Simulation summary

Q: What does Eliashberg theory (on r2SCAN's linear response, with PBEsol's spin-orbit correction) give for Ta<sub>2</sub>Nb<sub>2</sub>C<sub>3</sub> (space group C2/m)?
A: The Sommerfeld coefficient γ in r2SCAN, with any correction for spin-orbit coupling is 8.37 mJ/(mol K²), the superconducting temperature by anisotropic Eliashberg theory in r2SCAN, with any correction for spin-orbit coupling is 0.9 K, the electron-phonon coupling λ is 0.43, the superconducting temperature by isotropic Eliashberg theory is 0.8 K, the London penetration depth without defects in r2SCAN, with any correction for spin-orbit coupling is 56 nm and the coherence length without defects in r2SCAN, with any correction for spin-orbit coupling is 625 nm.

Q: What does HSE06 give for MgZn3O4 (space group Pmn21)?
A: The volume is 12 Å³ per atom.

In experiments on CoSi2 (Fm-3m), the resistivity is 15 μΩ cm (fluorite, 298 K, approximate).
Task: estimate the r2SCAN result for fluorite-type cobalt disilicide (space group Fm-3m).
Answer: resistivity at 300 K 9 μΩ cm

Q: What does r2SCAN, from the optical spectrum give for YZr4N6 (space group C2/m)?
A: The plasma energy of the free electrons is 3.42 eV.

Task: estimate the r2SCAN+rVV10 result for the (010) surface of HgCd2Te3 (space group Cc).
Answer: surface energy 0.3 J/m²

As measured, FeSi (P213) has a density of 6.1 g/cm³.
Task: estimate the r2SCAN result for ε-FeSi (space group P213).
Answer: density 6.36 g/cm³, energy above competing phases -18 meV/atom, cohesive energy 4.94 eV/atom and states at Fermi level 0.33 per eV per atom

Q: What does r2SCAN+U give for the (10-14) surface of calcite-type FeBO3 (space group R-3c)?
A: The surface energy is 0.9 J/m².

Task: estimate the r2SCAN result for Sr<sub>3</sub>Zn<sub>3</sub>In<sub>2</sub> (space group Cmcm).
Answer: energy of formation -0.4 eV per atom

Q: What does r2SCAN give for ZnFeCrO<sub>4</sub> (space group Imma)?
A: The volume is 10 Å³ per atom.

Q: What does HSE06 give for Ag<sub>2</sub>ZnSiTe<sub>4</sub> (space group I-4) (carriers: holes)?
A: The hole mass in HSE06, in the lightest direction is 0.30 mₑ, the hole mass in HSE06, in the heaviest direction is 0.55 mₑ, the assured density-of-states mass of the holes in HSE06 is 0.41 mₑ, the complexity factor of the holes in HSE06 is 0.9, the assured complexity factor of the holes in HSE06 is 0.9 and the least vertical distance from the holes' band to the next, near its edge, in HSE06 is 0.07 eV.

Q: What does r2SCAN+rVV10 give for the AgCdGaTe<sub>3</sub> (13-3) surface (space group Cc)?
A: The surface energy is 0.4 J/m².

Q: What does r2SCAN give for the (001) surface of MnFe14Al (space group Cmmm)?
A: The surface energy is 2.2 J/m².